Q: What does r2SCAN give for Co5Ni4Ir (P1)?
A: The mean Bader charge on cobalt atoms is 0.20 e, the mean Bader charge on nickel atoms is -0.07 e and the mean Bader charge on iridium atoms is -0.74 e.

Q: What does r²SCAN+rVV10 give for K4La3PuTe8 (R-3m, No. 166)?
A: The mean Bader charge on potassium atoms is 0.80 e, the mean Bader charge on lanthanum atoms is 1.76 e, the mean Bader charge on plutonium atoms is 1.64 e and the mean Bader charge on tellurium atoms is -1.26 e.

Task: estimate the r²SCAN+U+rVV10 result for WCl3 (tungsten trichloride) (P1, No. 1).
Answer: mean Bader charge on tungsten atoms 1.55 e and mean Bader charge on chlorine atoms -0.52 e

Q: What does r2SCAN give for YRuCuSi2 (I-4m2, No. 119)?
A: The mean Bader charge on yttrium atoms is 1.73 e, the mean Bader charge on ruthenium atoms is -1.12 e, the mean Bader charge on copper atoms is -0.24 e and the mean Bader charge on silicon atoms is -0.18 e.

Q: What does r2SCAN give for Sr5TaN5 (Pbcm, No. 57)?
A: The mean Bader charge on strontium atoms is 1.43 e, the mean Bader charge on tantalum atoms is 2.26 e and the mean Bader charge on nitrogen atoms is -1.88 e.

Q: What does r2SCAN give for NiPdZn2 (Fm-3m, No. 225)?
A: The mean Bader charge on nickel atoms is -0.13 e, the mean Bader charge on palladium atoms is -0.60 e and the mean Bader charge on zinc atoms is 0.37 e.

Q: What does r2SCAN give for Y2Ni6B (R-3m, No. 166)?
A: The mean Bader charge on yttrium atoms is 1.60 e, the mean Bader charge on nickel atoms is -0.46 e and the mean Bader charge on boron atoms is -0.46 e.

Q: What does r²SCAN+rVV10 give for C12H12NO2P (P21)?
A: The mean Bader charge on carbon atoms is -0.15 e, the mean Bader charge on hydrogen atoms is 0.15 e, the mean Bader charge on phosphorus atoms is 3.37 e, the mean Bader charge on oxygen atoms is -1.16 e and the mean Bader charge on nitrogen atoms is -1.04 e.

Q: What does r2SCAN give for Rh3IrIn4 (P4/mmm, No. 123)?
A: The mean Bader charge on rhodium atoms is -0.68 e, the mean Bader charge on iridium atoms is -0.93 e and the mean Bader charge on indium atoms is 0.75 e.

Task: estimate the r2SCAN result for Ti4SnC3 (P6_3/mmc, No. 194).
Answer: mean Bader charge on titanium atoms 1.65 e, mean Bader charge on tin atoms -0.85 e and mean Bader charge on carbon atoms -1.91 e

Q: What does r²SCAN+U give for Ag2CuRhO4 (P2/m, No. 10)?
A: The mean Bader charge on silver atoms is 0.54 e, the mean Bader charge on copper atoms is 1.22 e, the mean Bader charge on rhodium atoms is 1.61 e and the mean Bader charge on oxygen atoms is -0.98 e.

Q: What does r²SCAN+rVV10 give for Hg3CdS4 (Pmn21)?
A: The mean Bader charge on mercury atoms is 0.60 e, the mean Bader charge on cadmium atoms is 0.94 e and the mean Bader charge on sulfur atoms is -0.68 e.

Q: What does r2SCAN give for Ba2Sr6PdPt (Fm-3m)?
A: The mean Bader charge on palladium atoms is -2.45 e and the mean Bader charge on platinum atoms is -2.69 e.

Q: What does r2SCAN give for Sc4Cu2Ga5 (P2/m, No. 10)?
A: The mean Bader charge on scandium atoms is 1.48 e, the mean Bader charge on copper atoms is -0.98 e and the mean Bader charge on gallium atoms is -0.79 e.

Task: estimate the r2SCAN result for CuAu6Al2 (Fmmm, No. 69).
Answer: mean Bader charge on copper atoms 0.33 e, mean Bader charge on gold atoms -0.73 e and mean Bader charge on aluminum atoms 2.03 e

Q: What does r2SCAN give for Na2In2SiS6 (Cc, No. 9)?
A: The mean Bader charge on sodium atoms is 0.87 e, the mean Bader charge on indium atoms is 1.36 e, the mean Bader charge on silicon atoms is 2.70 e and the mean Bader charge on sulfur atoms is -1.20 e.

Q: What does r2SCAN give for BaPd2Cu3 (P6/mmm, No. 191)?
A: The mean Bader charge on barium atoms is 1.23 e, the mean Bader charge on palladium atoms is -0.53 e and the mean Bader charge on copper atoms is -0.05 e.

Task: estimate the r2SCAN result for La2AuSn (Amm2, No. 38).
Answer: mean Bader charge on lanthanum atoms 1.46 e, mean Bader charge on gold atoms -1.57 e and mean Bader charge on tin atoms -1.36 e

Task: estimate the r²SCAN+U result for ScWMoO6 (P-31c, No. 163).
Answer: mean Bader charge on scandium atoms 2.10 e, mean Bader charge on tungsten atoms 3.18 e, mean Bader charge on molybdenum atoms 2.10 e and mean Bader charge on oxygen atoms -1.23 e

Task: estimate the r2SCAN result for Ba2SrGe2 (C2/c).
Answer: mean Bader charge on barium atoms 1.13 e, mean Bader charge on strontium atoms 1.25 e and mean Bader charge on germanium atoms -1.76 e

Q: What does r2SCAN give for Li7AuN2 (Cmmm, No. 65)?
A: The mean Bader charge on lithium atoms is 0.85 e, the mean Bader charge on gold atoms is -1.24 e and the mean Bader charge on nitrogen atoms is -2.37 e.

Q: What does r²SCAN+rVV10 give for C20H14SSe (P-1, No. 2)?
A: The mean Bader charge on carbon atoms is -0.04 e, the mean Bader charge on hydrogen atoms is 0.04 e, the mean Bader charge on selenium atoms is 0.21 e and the mean Bader charge on sulfur atoms is -0.12 e.

Q: What does r2SCAN give for Ca4AgAu5 (P4/mmm, No. 123)?
A: The mean Bader charge on calcium atoms is 1.40 e, the mean Bader charge on silver atoms is 0.10 e and the mean Bader charge on gold atoms is -1.14 e.

Q: What does r2SCAN give for LaRhAu (Pmma, No. 51)?
A: The mean Bader charge on lanthanum atoms is 1.63 e, the mean Bader charge on rhodium atoms is -0.84 e and the mean Bader charge on gold atoms is -0.79 e.